DFT results

cesium bisulfide (P21/m), (010)-plane biaxial strain: +1%, cell clamped out of plane by r2SCAN meta-GGA -> lowest zone-center optical phonon frequency (negative if imaginary) 23.09 1/cm, mean high-frequency relative permittivity 2.658, long-wavelength index of refraction (isotropic average) 1.630
Cd2PbS2Se (P1), same cell size and shape as Cd2HgS2Se by HSE06 hybrid DFT -> computed bandgap 1.4 eV